Calculated properties

r²SCAN run on SiO2 [P21] finished: mass of H₂O taken up from ice in the first step relative to the material's initial mass = 15.0 %
r²SCAN run on tetragonal Al2SiO5 [I41/amd] finished: mass of H₂O taken up from ice in the first step relative to the material's initial mass = 11.1 %